An ultrathin sheet of InGaTe2 was studied in r²SCAN (remark: doubtful), where its ionization potential equals 5.64 eV.

An ultrathin sheet of YTeI (in the BiTeI lattice) was studied in HSE06 (remark: doubtful), where its ionization potential equals 6.76 eV.

An ultrathin sheet of ScTeCl was studied in r2SCAN+rVV10, where its ionization potential equals 7.26 eV.

An ultrathin sheet of WMoTe4 was studied in PBEsol, where its ionization potential equals 4.84 eV.

Within AM05, a sheet of ZrPtSe4 is found to have an ionization potential of 4.90 eV.

Within HSE06@PBE, a sheet of SnSb2Te4 (remark: doubtful: the step to a band edge, which was taken from another method's bands, may not hold here) is found to have an ionization potential of 5.01 eV.

An ultrathin sheet of MgAl2H8 was studied in PBEsol, where its ionization potential equals 7.73 eV.

Within PBE, an ultrathin sheet of SnBiSbTe4 (+3% in-plane uniaxial strain perpendicular to the shortest lattice vector) is found to have an ionization potential of 5.10 eV.

An ultrathin sheet of GeSb2Te4 was studied in LDA (remark: doubtful), where its ionization potential equals 5.41 eV.

An ultrathin sheet of WMoS4 was studied in HSE06@PBE, where its ionization potential equals 5.97 eV.

Within PBE0@PBE, an ultrathin sheet of GeBi2Te4 (uniaxial strain of -1% parallel to the shortest primitive vector) (remark: doubtful) is found to have an ionization potential of 5.17 eV.

An ultrathin sheet of HfS2 was studied in PBEsol, where its ionization potential equals 6.40 eV.

Within PBE0@PBE, an ultrathin sheet of GaAlTe2 (biaxial strain ε∥ = +1.6%) (remark: doubtful) is found to have an ionization potential of 6.20 eV.

A sheet of Sr2CoO2I2 was studied in RPBE+U (remark: doubtful), where its ionization potential equals 4.18 eV.

An ultrathin sheet of ScGe2SbS5 (biaxial strain ε∥ = +1.5%) was studied in PBEsol (remark: doubtful), where its ionization potential equals 6.53 eV.

An ultrathin sheet of MoSeTe was studied in PW91 (remark: doubtful), where its ionization potential equals 4.79 eV.

Within r²SCAN, an ultrathin sheet of AlS is found to have an ionization potential of 6.32 eV.

A sheet of BiI3 was studied in PBEsol, where its ionization potential equals 6.50 eV.

An ultrathin sheet of Sb4Se3Te3 (uniaxial strain of +1.5% parallel to the shortest primitive vector) was studied in PBE, where its ionization potential equals 5.23 eV.

Within PW91, an ultrathin sheet of PI3 is found to have an ionization potential of 5.82 eV.

An ultrathin sheet of Mo2S3Se (biaxial strain ε∥ = +0.5%) was studied in SCAN (remark: doubtful), where its ionization potential equals 6.18 eV.

An ultrathin sheet of ScSb3Se4Te2 was studied in PBE (remark: doubtful), where its ionization potential equals 5.12 eV.

Within r²SCAN, an ultrathin sheet of ZrSe2 is found to have an ionization potential of 6.01 eV.

An ultrathin sheet of CdPb5O6 (+1% in-plane uniaxial strain perpendicular to the shortest lattice vector) was studied in HSE06@PBE (remark: doubtful), where its ionization potential equals 5.36 eV.